- Hg3Zn12S3As2Se10 (Cm), close dopant pair: PET-OMat-S+D3(BJ) (machine-learned potential) defect–defect interaction energy (negative if attractive) -0.060 eV
- Mg2SeTe (R3m), (11-20) surface, t_film = 15.3 Å: HSE12 valence band maximum below the vacuum level 6.41 eV
- MgZn2 (C2/c), (001) surface, 12.1 Å film: LDA average DOS within approximately ±0.2 eV of the Fermi level 0.276 states/eV per atom
- MgIrGe (P-62m): r²SCAN V/N 15.9 Å³ per atom
- Ba4SeTe3 (Pmmm), S substitutional on Te (S_Te) (site 2 of 2), 1 of 12 replaced: evGW@r2SCAN calculated largest spacing between adjacent energy levels near the Fermi level 2.836 eV, calculated HOMO-LUMO energy gap ΔE_HL 2.836 eV
- Sc3Zn2Ga (P-3m1), neutral Zn-on-Ga antisite, 36-atom cell, from the pure elements: r2SCAN+SOC (remark: doubtful: it includes the strain energy of another functional's geometry) defect formation enthalpy ΔH_f 0.62 eV
- CaPtGe (P2_1/c), (0 0 1) surface, t_film = 3.5 Å: HSE06 average DOS within approximately ±0.2 eV of the Fermi level 0.243 states/eV per atom
- Cu5Al2 (R-3m): EAM (force field) elastic constant C44 53.94 GPa, Hill-averaged Poisson ratio 0.332, longitudinal wave speed c_L in a polycrystal 5.693 km s⁻¹, polycrystalline shear wave velocity 2.852 km s⁻¹, Θ_D (elastic) 409.3 K
- CaAg3In (I4mm), (1 0 0) surface, t_film = 10.3 Å: rev-vdW-DF2 average DOS within approximately ±0.2 eV of the Fermi level 0.508 states/eV per atom
- Zn7S3Te2Se2 (Imm2): r²SCAN V/N 22.8 Å³ per atom
- Pd4Cu5 (I4/mmm), (1 1 0) surface, t_film = 22.6 Å: r²SCAN WF 4.76 eV
- Ca3Ir2B (C2/c), (1 0 0) surface, t_film = 9.0 Å: PET-OMat-S (machine-learned potential) E_surf 0.92 J m⁻²
- Fr2CrSe2 (Ibam), Bi substitutional on Cr (Bi_Cr), 1 of 6 replaced: GGA-PBEsol (remark: doubtful: the average over energy may be far from the value at the Fermi level itself, and can even change the other way) DOS spin polarization near E_F 91.22 %
- Rb (I4/mmm), (001) surface, 10.7 Å film: LDA+SOC WF 2.28 eV; vs experiment: Rb (bcc, Im-3m): work function 2.16 eV (polycrystal, photoelectric)
- Pb4Ti2ZrSnO12 (Fmm2): LDA (remark: doubtful: it includes the strain energy of another functional's geometry) formation energy referenced to the Pmm2 phases of Pb2TiSnO6 and Pb2TiZrO6 -12.21 meV per atom
- Fe4CoAl2 (R-3m), neutral Al-on-Fe antisite (Al_Fe) (next to 4 Al, 3 Co and 7 Fe), pure-element reservoirs, 28-atom supercell: HSE06 (remark: doubtful: it includes the strain energy of another functional's geometry) defect formation enthalpy ΔH_f -0.40 eV